formula; symmetry; method; remark; result
Y2CaO4; No. 227; AM05; -; "Hill shear modulus 46.71 GPa; E_VRH 123.1 GPa; C11 155.4 GPa; C12 91.43 GPa; C44 60.18 GPa"
Sn3In2Ag3; No. 166; MS0; doubtful: it includes the strain energy of another functional's geometry; heat of formation 0.0 eV per atom